DFT results

| Compound | Symmetry | Method | Remark | Lowest optical phonon at the zone centre (negative if imaginary) [cm⁻¹] |
|---|---|---|---|---|
| N3TiVZr | Imm2 | MACE-MPA-0 (machine-learned potential) | - | 69.81 |
| NNaRb2 | C2 | MACE-MPA-0 (machine-learned potential) | doubtful | 45.26 |